Simulation summary

1. melt-quenched amorphous InGaZnO4 (quench rate 3 K/ps), O atom (bonded to 1 In, 1 Ga and 1 Zn; 2.91 Å from the defect) at interstitial H (charge -1; as H on metal; nearest metals Zn at 1.7 Å, In at 2.0 Å, Ga at 2.4 Å, Zn at 3.0 Å and Ga at 3.1 Å): r2SCAN (remark: not checked against measurements; a learned potential made the glass; usually not the lowest form at this charge; without the cell's charged background, about 0.2 eV higher per unit of positive charge; with the core hole its sign may differ) initial-state O 1s binding-energy shift (relative to its element's mean in the defect-free film) -0.37 eV, initial-state O 1s binding-energy shift (relative to the same atom without the defect) -0.12 eV